{"formula": "monoclinic HfO2", "case": "Co dopant on a Hf site (Co_Hf), charge -2, spin 3/2, about C1 symmetry, nucleus: O with 2 Hf at 1.98 to 2.00 Å and 1 Co at 2.16 Å, 2.16 Å from the atom with the most spin", "xc": "DD-PBE0 on HSE06 geometries", "isotropic ¹⁷O hyperfine coupling a [MHz]": -10.2, "axial ¹⁷O hyperfine coupling b (A∥ = a + 2b) [MHz]": -2.73, "quadrupole coupling eQVzz/h of ¹⁷O [MHz]": -0.45, "net spin on the atom (in its Voronoi cell) [electrons]": 0.041}
{"formula": "alpha-quartz SiO2", "sg": "P3221", "case": "C on O's site, charge 0, spin 1, about C1 symmetry, nucleus: O with 2 Si at 1.60 to 1.61 Å, 2.77 Å from the atom with the most spin", "xc": "HSE", "isotropic ¹⁷O hyperfine coupling a [MHz]": -5.33, "axial ¹⁷O hyperfine coupling b (A∥ = a + 2b) [MHz]": -1.63, "quadrupole coupling eQVzz/h of ¹⁷O [MHz]": -5.03, "field-gradient asymmetry η": 0.25, "net spin on the atom (in its Voronoi cell) [electrons]": 0.023, "net s spin on the atom (in its PAW sphere) [electrons]": 0.001}
{"formula": "alpha-Al2O3", "sg": "#167", "case": "F-H pair (F_O–H_i), charge +1, spin 1/2, about C1 symmetry, nucleus: O with 4 Al at 1.86 to 1.99 Å and 1 H at 1.99 Å, 1.99 Å from the atom with the most spin", "xc": "r2SCAN on HSE06 geometries", "remark": "this charge is never the stable one; in a test radical the isotropic part was over 25% off the all-electron value", "isotropic ¹⁷O hyperfine coupling a [MHz]": -55.9, "axial ¹⁷O hyperfine coupling b (A∥ = a + 2b) [MHz]": -13.2}
{"formula": "cubic In2O3", "case": "Na dopant on an In site (Na_In), charge -1, spin 1/2, on the In site with 6 O at a mean 2.18 Å, about C1 symmetry, nucleus: O with 4 In at 2.13 to 2.25 Å, 2.69 Å from the atom with the most spin", "xc": "DD-PBE0 on HSE06 geometries", "remark": "this charge is never the stable one", "isotropic ¹⁷O hyperfine coupling a [MHz]": -4.96, "axial ¹⁷O hyperfine coupling b (A∥ = a + 2b) [MHz]": -11.1, "quadrupole coupling eQVzz/h of ¹⁷O [MHz]": -2.08, "net spin on the atom (in its Voronoi cell) [electrons]": 0.060}